Calculated properties

## Cs$_{3}$Sn$_{2}$HO$_{3}$ [P$\bar{3}$m1, trigonal]
vdW-DF3-opt2 results
atomic volume: 28.3 Å3/atom

## Ca3Mn4N7 [P1]
r2SCAN meta-GGA results
atomic volume: 11.1 Å3/atom

## AlHTe [Fdd2]
r2SCAN meta-GGA results
atomic volume: 26.1 Å3/atom

## NaHf$_{2}$NF$_{6}$ [C2/m, monoclinic]
HSE06 hybrid DFT results
atomic volume: 11.8 Å3/atom